Calculated properties

Within RPBE on rescaled r2SCAN geometries, interstitial H paired with Ru substituting for Cu in Cu in Fm$\bar{3}$m (supercell, N$_{sites}$ = 108) (remark: not checked against measurements; only an order of magnitude, with no vibrational entropy) is found to have a base-10 logarithm of the mass-action constant for pair formation at 100 °C (dilute solution, concentrations per host atom) of 5.5 and a base-10 logarithm of the mass-action constant for pair formation at 400 °C (dilute solution, concentrations per host atom) of 3.4.